First-principles data

At the mBEEF level, Hf2TiS3 (P-62c, #190) shows an energy of mixing from TiS and HfS in the P-6m2 structure of 6.810 meV/atom.